Simulation summary

formula  symmetry  case  functional  remark  result
trigonal Cl6 Cu1 Ni1 Tl2  #164  -  PBEsol  -  density of states within about 0.2 eV of the Fermi energy 0.416 states/eV per atom; near-EF spin polarization 84.39 %; max. atomic spin moment ms 1.188 μ_B
rhombohedral Al1 Cu2 Sr2  #166  +2.4% isotropic strain within the (0001) plane  HSEsol  -  density of states within about 0.2 eV of the Fermi energy 0.518 states/eV per atom
tetragonal Pt5 Si2 Y2  #123  -  r2SCAN  doubtful  density of states within about 0.2 eV of the Fermi energy 0.358 states/eV per atom
tetragonal Cr1 Nb5  #123  -  LDA  -  density of states within about 0.2 eV of the Fermi energy 1.329 states/eV per atom